First-principles data

Ag<sub>2</sub>Au<sub>2</sub>Se<sub>4</sub>Th [C2/m] / r²SCAN / mean distance from the Ag site to its 11 nearest neighbours: 3.232 Å